DFT results

ordered GeS0.5Te0.5 [Cc, No. 9], neutral Te vacancy defect, 32 atoms per supercell, pure elements as reference by PBEsol => E_f 1.7 eV
Cr4Cu2CN [Pmm2, No. 25] by PBEsol => magnetic moment per atom 0.0 μB per atom
CoO8Cl2 [R-3, No. 148], 2D slab, 1-layer-thick film by r²SCAN+rVV10 (remark: doubtful) => electron effective mass m* 8.89 mₑ
K2CuP [Cmcm, No. 63] by DD-RSH-CAM => computed largest energy gap near the Fermi level 2.517 eV, computed energy of the lowest unoccupied state relative to the highest occupied state 2.517 eV
MoCo2Al(1 1 0) surface [P4/mmm, No. 123], 9.5 Å thin film by MS1 => average DOS within approximately ±0.2 eV of the Fermi level 0.793 states/eV per atom
FrLiZnPo2(1 0 0) surface [I-4m2, No. 119], 9.1 Å thin film by PBEsol => surface energy σ 0.3 J/m2
Ruddlesden–Popper Sr3Ti2O7 [I4/mmm, No. 139], substitutional W on the Sr site (12-fold site), sublattice concentration 1/12 by PBEsol (remark: doubtful: the cell isn't fully relaxed) => ΔE_sub 8.7 eV
zinc silicate-V [Imma, No. 74], substitutional Cd on the Zn site (site 2 of 3), sublattice concentration 1/8 by rev-vdW-DF2 (remark: doubtful: it includes the strain energy of another functional's geometry) => ΔE_sub 1.0 eV
CaAg2GaS4(1 0 0) surface [I-42m, No. 121], 6.8 Å thin film by HISS => workfunction 7.1 eV
Te2As2S [R-3m, No. 166], 2D slab, 1-layer-thick film by MS-PBEl (remark: doubtful: it includes the strain energy of another functional's geometry) => E_form 0.0 eV atom⁻¹
Cu2HgSnSe2Te2 [Fmm2] by r2SCAN => average DOS within approximately ±0.4 eV of the Fermi level 0.145 states/eV per atom
Cs2PtP2 [Cmcm, No. 63], neutral Cs vacancy defect (14-fold site), 30-atom simulation cell by PBEsol => computed largest energy gap near the Fermi level 0.971 eV, computed energy of the lowest unoccupied state relative to the highest occupied state 0.000 eV
ScTiNi(0 0 1) surface [Pnma, No. 62], 3.7 Å thin film by HISS => average DOS within approximately ±0.2 eV of the Fermi level 0.609 states/eV per atom
Mg3SnSTe3 [Cm] by HSE06 => volume 26 A^3/atom
LaCuIrGe2 [I-4m2, No. 119], substitutional Co on the Ir site, sublattice concentration 1/5 by PBEsol+DMFT => max. long-lived d moment (PM state) 1.008 Bohr magnetons, highest instantaneous on-site magnetic moment of the d electrons 1.589 Bohr magnetons
SrTa2Nb2O6 [P4/mmm, No. 123], neutral O vacancy defect (2-fold site), 33-atom simulation cell by HSE06 => average DOS within approximately ±0.4 eV of the Fermi level 0.171 states/eV per atom
Ta2Mo(10-10) surface [P-3m1, No. 164], 11.9 Å thin film by EAM (force field) => surface energy σ 2.4 J/m2
Zr3C2Sn MAX phase, neutral Zr vacancy defect (3-fold site), 36-atom simulation cell by SG4 => average DOS within approximately ±0.4 eV of the Fermi level 0.287 states/eV per atom
Ga5SiP2As3Sb [Cm, No. 8], two widely spaced dopants by PBEsol => E_int of the pair (< 0 for attraction) -0.155 eV
Ti6IrPd [Pm-3, No. 200], substitutional Ag on the Ir site, sublattice concentration 1/4 by HSE06 => average DOS within approximately ±0.4 eV of the Fermi level 0.901 states/eV per atom
La3PdGe3 [Imm2, No. 44], neutral La vacancy defect (next to 5 Ge and 2 Pd), 35 atoms per supercell, pure elements as reference by PET-OMAD-S (machine-learned potential) => E_f 2.7 eV
Zr4GaC2 [Cmcm, No. 63], neutral Ga vacancy defect, 42-atom simulation cell by r²SCAN+SOC => average DOS within approximately ±0.4 eV of the Fermi level 0.531 states/eV per atom
Ca4NiO6 [R-3c, No. 167], substitutional Sc on the Ca site (8-fold site), dopant: Sc, 6.25% by PBEsol+DMFT => max. long-lived d moment (PM state) 0.651 Bohr magnetons, highest instantaneous on-site magnetic moment of the d electrons 1.255 Bohr magnetons
Ti5TaC5 [P-1], neutral Ta-on-Ti antisite (site 2 of 3), 33-atom cell by HSE06 (remark: doubtful: the average over energy may be far from the value at the Fermi level itself, and can even change the other way) => average DOS within approximately ±0.4 eV of the Fermi level 0.281 states/eV per atom
CsHgBrI2(0 0 1) surface [P21/m, No. 11], 8.2 Å thin film by TASK => ionization potential (IP) 6.1 eV
BaScAuTe3(0 1 0) surface [P21/m, No. 11], 13.0 Å thin film by rev-vdW-DF2 => conduction band minimum below the vacuum level 3.8 eV
Zr2TiPd2Ni2As4 [P1, No. 1], neutral Ni self-interstitial, 33 atoms per supercell, pure elements as reference by PBEsol => E_f 0.0 eV
CaGe2O5 [Pbam] by SCAN (remark: doubtful: it includes the strain energy of another functional's geometry) => E_form -2.3 eV atom⁻¹
AuBiTe(0 0 1) surface [P213, No. 198], 13.8 Å thin film by r2SCAN => avg. NN distance r_NN 2.844 Å, distance between the top and bottom atomic planes of the slab 12.46 Å, minimum interatomic distance 2.803 Å
ordered W0.5Mo0.5S2 [R3m, No. 160], substitutional Al on the Mo site (site 2 of 2), dopant: Al, 25% by HSE06+D3(BJ) => computed energy of the lowest unoccupied state relative to the highest occupied state 0.000 eV
Ti2Ru3RhAl2 [Pmm2, No. 25], neutral antisite Ti on the Ru sublattice (next to 2 Al and 6 Ti), 32-atom simulation cell by r2SCAN => average DOS within approximately ±0.4 eV of the Fermi level 0.378 states/eV per atom
TiTaMoRh(1 1 0) surface [F-43m, No. 216], 11.1 Å thin film by r2SCAN => workfunction 4.6 eV